Within r²SCAN, magnesium zinc telluride (MgZn2Te3) (#8) is found to have an energy difference ΔE with respect to the Cc ordered configuration of 4.182 meV per atom.

Within HSE, magnesium cadmium telluride (MgCd2Te3) (#8) (Imm2-type ordering) is found to have an energy difference ΔE with respect to the Cc ordered configuration of -0.030 meV per atom.

magnesium mercury sulfide (MgHg2S3) (#8) (Imm2-type ordering) was studied in WC (remark: doubtful: it includes the strain energy of another functional's geometry), where its energy difference ΔE with respect to the Cc ordered configuration equals -0.231 meV per atom.

mercury zinc telluride (HgZn2Te3) (#8) (Imm2-type ordering) was studied in r²SCAN, where its energy difference ΔE with respect to the Cc ordered configuration equals 0.684 meV per atom.

InCuSeS (#9) (P1 chemical order, 67% hetero-pairs) was studied in mBEEF (remark: doubtful: it includes the strain energy of another functional's geometry), where its energy difference ΔE with respect to the Cc ordered configuration equals -0.647 meV per atom.

Within r²SCAN, Cu2GeS3 (Cm) (Imm2 order) is found to have an energy difference ΔE with respect to the Cc ordered configuration of 2.419 meV per atom.

Within HSE, ZnHgSeTe (#5) (P1 chemical order, 50% hetero-pairs) is found to have an energy difference ΔE with respect to the Cc ordered configuration of 13.29 meV per atom.

Within optB86b-vdW, GaAlSSe2 (#8) (Cm chemical order, 71% hetero-pairs) (remark: doubtful: it includes the strain energy of another functional's geometry) is found to have an energy difference ΔE with respect to the Cc ordered configuration of 0.003 meV per atom.